Simulation summary

With PBEsol ΔSCF on r²SCAN+rVV10 geometries, we obtain for a surface Al atom (bonded to 3 O, and to C and Zn of the adsorbate; level with the adsorbate-free surface's top heavy atom) beside intact adsorbed ZnEt2 on bare amorphous Al2O3 (coverage 0.90 per nm²) (remark: its lab check passed, but had no case like this; one small patch, and a learned potential made the glass; at best metastable, as a reacted form is lower; a bond of the surface opens) a core-level Al 2p3/2 binding-energy shift (relative to the substrate's own line) of -1.15 eV.